Calculated properties

Cu₂HgO₄ (space group P1̄) by DFT-HSE06 → calculated band gap 1.52 eV